Computed values

| Compound | Case | Method | Ti–F nearest-neighbour bond length for charge +2 [Å] | Titanium displacement from the lattice site in the +2 charge state [Å] | Ti–F nearest-neighbour bond length for charge +1 [Å] | Titanium displacement from the lattice site in the +1 charge state [Å] | Ti–F nearest-neighbour bond length for charge -2 [Å] | Titanium displacement from the lattice site in the -2 charge state [Å] |
|---|---|---|---|---|---|---|---|---|
| fluorite CaF2 | Ti-for-Ca substitution | DFT (r2SCAN) | 1.90 | 0.25 | 2.14 | 0.00 | 2.29 | 0.31 |